Computed values

Calculations on P21/c-HfO2 (εxx = εyy = 0% referred to the polar phase's (001) plane, this phase's own lowest-energy orientation) with GGA-PBEsol (remark: not checked against measurements) yield an energy relative to the polar Pca21 film of -54.6 meV per formula unit.